First-principles data

## m-ZrO<sub>2</sub> (110) slab in vacuum (P21/c, 8 cation layers), adsorbate density 1 H<sub>2</sub>O/39 Å² on each face
LDA on r2SCAN+rVV10 geometries results
remark: not checked against measurements; sensitive to the arrangement of H
abs(E<sub>vac</sub>(top face) − E<sub>vac</sub>(bottom face)): 0.00 eV

## a free-standing (100) film of 6 cation layers cut from monoclinic (P21/c) HfO2, with 4 H2O taken up on each face per 27 Å² cell
HSE06 on r2SCAN+rVV10 geometries results
remark: not checked against measurements; some molecules are loosely bound and turn easily; sensitive to the arrangement of H
abs(E<sub>vac</sub>(top face) − E<sub>vac</sub>(bottom face)): 0.01 eV
Δ(E<sub>vac</sub> − E<sub>VBM</sub>) relative to the bare film (bulk VBM, mean of the two faces): -0.14 eV